At the r2SCAN+rVV10 level, CHf2O in P4/mmm, No. 123 shows a ΔE_f of -1.9 eV per atom.